First-principles data

- HoLuS3 in #161: HSE06 (remark: 4f levels left out) computed band gap 3.29 eV
- KTbSe2 in #166: PBE energy of formation -1.77 eV per atom
- Sc2CoNi2Si5 in Ibam: r2SCAN shear modulus 78 GPa, Young's modulus 201 GPa
- VO2 in #60: r2SCAN density 4.73 g/cm³, energy above competing phases 8 meV/atom, cohesive energy 6.08 eV/atom, states at Fermi level 0.07 per eV per atom [measured: VO2 (P21/c): density 4.65 g/cm³; VO2 (P21/c): cohesive energy 5.96 eV per atom (heats of formation)]